According to rev-vdW-DF2, the reaction Si3H8* → SiH3SiH2* + SiH3* on Si-terminated NbSi2(10-12) precovered with 5.2 I per nm² (1.53 nm² cell) (remark: DFT didn't follow the whole path) has a r‡(Si–Si), breaking bond of 2.71 Å, an abs(ν_imag) at the TS, rigid slab of 77 cm⁻¹, a net adsorbate charge at the transition state from Bader analysis of 0.07 e and a ZPE(TS) − ZPE(reactant state) of -0.02 eV.